- a-HfO<sub>2</sub>-coated a-In<sub>2</sub>O<sub>3</sub>, In atom (bonded to 5 O at 2.11 to 2.34 Å; 2.8 Å from the defect's centre; 3.4 Å into the amorphous In2O3 from the interface) at an O vacancy with 2 N in place of 2 O beside it (charge +5; spin moment 1 μB; 0.7 Å into the amorphous In2O3 from the interface) in a stack: PBEsol ΔSCF on HSE06 geometries (remark: atoms' shifts narrowly missed their lab check; one small model of the interface; includes a wider rearrangement of the stack; an unsure alignment; atoms move off their sites; the defect has rebonded away from its first site) initial-state contribution to the In 3d core-level shift relative to the same atom without the defect 0.94 eV, contribution of final-state screening to the indium 3d XPS shift compared with the same atom without the defect -0.23 eV